Simulation summary

optB88-vdW//rev-vdW-DF2 gives O₃* → O₂* + O* on Ir(211) precovered with 9.1 O/nm² (surface cell area 1.09 nm²) (remark: the same calculation in rev-vdW-DF2 missed its lab check on clean surfaces' barriers; the layer has a lower arrangement that the search missed; the layer rearranges into a higher form than its reference, and a lower one may exist; the search may have missed a lower arrangement of the layer; any barrier to entering the layer is left out; no saddle, as the path falls straight to the products) an energy of the highest point on the proposed path relative to the gas-phase reactant of -1.03 eV.
ωB97M-V//ωB97X-D3(BJ) predicts that the gas-phase abstraction Nb((CH3)3CN)(N(CH3)2)3 + OH → Nb((CH3)3CN)(CH3NCH2)(N(CH3)2)2 + H2O (remark: this method missed its lab check on transition metals' reaction enthalpies) has a ΔH_r(T = 298 K) of -120.2 kJ mol⁻¹, a reaction free energy ΔG at 100 °C and 1 bar of -131.4 kJ mol⁻¹, a reaction free energy ΔG at 200 °C and 1 bar of -134.2 kJ mol⁻¹, a reaction free energy ΔG at 300 °C and 1 bar of -137.0 kJ mol⁻¹ and a reaction free energy ΔG at 400 °C and 1 bar of -139.8 kJ mol⁻¹.
HSE06 ΔSCF on r²SCAN geometries predicts that N on O's site next to Y on Hf's site in HfZrO4 in Pc (polar orthorhombic phase, Hf and Zr in alternate (001) planes, charge 0, on the O site with 2 Zr at 2.04 to 2.16 Å and 1 Hf at 2.13 Å, atom: Y with 7 O at 2.17 to 3.02 Å and 1 N at 2.40 Å, part of the defect) (remark: such values missed their lab check, which had only other elements) has an Y 3d core-level shift with respect to Y_Hf in the -1 charge state of 0.17 eV.
optB88-vdW on rev-vdW-DF2 geometries gives an ordered monolayer of the carboxylic acid C19H38O2 (R-COOH → RCOO* + ½ H2, R = octadecyl) on pristine tetragonal W₂N (001), isostructural with β-Mo₂N (1-molecule cell, 5.46 molecules/nm²) (remark: not checked against measurements; noisy by about 0.05 eV) a bare-substrate work function of 4.23 eV.
HSE06 gives the complex formed by substitutional Hf on the Zr site and substitutional Ga on the Zr site in monoclinic zirconia in P2₁/c, monoclinic (charge 0, spin 1/2, about C1 symmetry, nucleus: O with 1 Ga at 2.17 Å and 2 Zr at 2.28 to 2.29 Å, with the most spin) (remark: a lower, rearranged state exists) a p-projected spin magnetization within the atom's PAW sphere of 0.703 electrons.
ωB97M-V without VV10//ωB97X-D3(BJ) gives gaseous Ti(NMe2)3(O2CH) (name: tris(dimethylamido)(formato)titanium) a dipole moment of 1.05 D.
optB86b-vdW on r²SCAN geometries predicts that vacancy-mediated migration of Sn in Ta₂AlC in P6₃/mmc, hexagonal (substitutional on the Al site, paired with V_Al) (remark: the same calculation in r2SCAN missed its lab check) has an activation energy of diffusion at a fixed vacancy concentration of 0.37 eV.
HSE06 gives substitutional Sr on the Al site in YAG (YAG) in Ia3̄d, cubic (at the 16a Wyckoff position with 6 O nearest neighbours, average distance 1.92 Å) (remark: not checked against measurements) a highest stable charge state of 1 e and a minimum stable charge state of -1 e.